r2SCAN meta-GGA run on B8 C1 Ti5 [R-3m, rhombohedral] finished: shear elastic modulus = 255.8 GPa, elastic modulus (E) = 577 GPa
r2SCAN+U run on nickel scandium oxide Ni2Sc2O5 [P2_1/c, monoclinic] finished: maximum magnetic moment on an individual atom = 1.69 μ_B, magnetisation μ0M = 0.00 T, energy of the lowest non-ferromagnetic order relative to the ferromagnetic state = -44 meV per magnetic atom
r2SCAN meta-GGA run on aluminum rhodium zirconium oxide AlRhZrO5 [P2_1/c, monoclinic] finished: volume per atom = 10.4 A^3/atom
r2SCAN meta-GGA run on radium barium bismuth oxide Ra3BaBi2O9 [P-1, triclinic], spin-unpolarized finished: ΔEf = -2.10 eV/atom
r2SCAN+rVV10 run on NiTeSe5 [Immm] finished: magnetization M = 0.00 Bohr magnetons per atom
r2SCAN meta-GGA run on copper titanium oxide Cu2TiO5 [C2/c, monoclinic] finished: magnetization M = 0.00 Bohr magnetons per atom
r2SCAN meta-GGA run on cubic perovskite CaTiO3 (110) surface (remark: perhaps lowered by a distortion) finished: surface energy σ = 3.49 J m⁻²
r2SCAN+U run on cobalt fluoride CoF3 [Pnma, orthorhombic] finished: crystal density = 3.91 g/cm3, ΔE vs. competing phases = -106 meV per atom; vs experimental value: CoF3 (hexagonal, R-3c): density = 3.88 g/cm³